DFT results

When NiAu2Pb6 (P-62m) is calculated with DFT (r2SCAN), the formation energy from the elements is 0.0 eV per atom.

We ran DFT (r2SCAN) on WRu7 (P-6m2) and found that its formation energy from the elements is 0.0 eV per atom.

When ordered In1.5Al0.5O3 (Pnma) is calculated with hybrid DFT (HSE06), the formation energy from the elements is -1.9 eV per atom.

When Zr4Nb4Si8Sb4Se3S (P4mm) is calculated with DFT (r2SCAN), the formation energy from the elements is -0.8 eV per atom.

When Mg2V4B9 (P-3m1) is calculated with DFT (r2SCAN), the formation energy from the elements is -0.6 eV per atom.

When Hf2Ta2GaC3 (R-3m) is calculated with DFT (r2SCAN), the formation energy from the elements is -0.8 eV per atom.

We ran r2SCAN+U on ZnFe5O9 (P21/c) and found that its formation energy from the elements is -1.6 eV per atom.

When WAl2 (I4/mmm) is calculated with DFT-PBEsol, the formation energy from the elements is 0.1 eV per atom.

We ran DFT (r2SCAN) on Pt2CuGa (P4/mmm) and found that its formation energy from the elements is -0.5 eV per atom.

We ran DFT (r2SCAN) on PmSmF6 (P321) and found that its formation energy from the elements is -4.5 eV per atom.

We ran DFT (r2SCAN) on MgB2C2 (Pmc21) and found that its formation energy from the elements is -0.2 eV per atom.

We ran r2SCAN+rVV10 on Cu16Cd8Sn7TcTe24Se8 (Cm) and found that its formation energy from the elements is -0.3 eV per atom.

When Ba3PO4N (P21/c) is calculated with DFT (r2SCAN), the formation energy from the elements is -2.6 eV per atom.

When NbSCl (Pmmn) is calculated with vdW-DF3-opt2, the formation energy from the elements is -1.3 eV per atom.

We ran r2SCAN+U on MnPO4 (manganese(III) phosphate) (Cmcm) and found that its formation energy from the elements is -2.3 eV per atom.

We ran r2SCANh on Ag15CuTa15NbO48 (P1) and found that its formation energy from the elements is -2.2 eV per atom.